Simulation summary

We ran LDA on Ag2 Al1 Cl8 In1 [P$\bar{1}$, triclinic] (remark: doubtful: it includes the strain energy of another functional's geometry) and found that its energy of mixing from AgAlCl4 and AgInCl4 in the C2/m structure is 1.572 meV/atom.